compound & space group & case & expt. & functional & remark & result \\
\hline
Nb₄Mn₅Ni₃ & P6̄m2 & - & - & DFT-PBE & - & E_f -0.2 eV/atom \\
Fe₇CoNi₆ & P4/mmm & -2.4% [001] uniaxial strain & - & MACE-MPA-0 (machine-learned potential) & - & V/N 11 Å³/atom \\
LiCaAlF₆ & P312 & - & LiCaAlF6 (trigonal, P-31c): density 2.99 g/cm³ (300 K) & DFT-PBEsol & - & density ρ 2.992 g cm⁻³; mean nearest-neighbour (NN) spacing 1.888 Å \\
Li₇MnAs₄ & P4̄2m & - & - & MACE-MPA-0 (machine-learned potential) & - & V/N 19 Å³/atom \\
SnSb₂O₆ & R3 & - & - & PBE+D3(BJ) & - & bulk modulus 47 GPa \\
VSeTe & - & free-standing 2D crystal & - & AM05 & - & ionization energy 5.2 eV \\
HInO₂ & Pmn2₁ & - & - & DFT-PBEsol & without LO-TO splitting & maximum zone-center phonon frequency (no LO-TO splitting) 2098 cm⁻¹ \\
CoPdSi₂ & P2₁ & +2.4% [100] uniaxial strain, lateral dimensions fixed & - & PW91 & - & electronic DOS in a window of about ±0.2 eV centered on the Fermi energy 0.435 states/eV per atom \\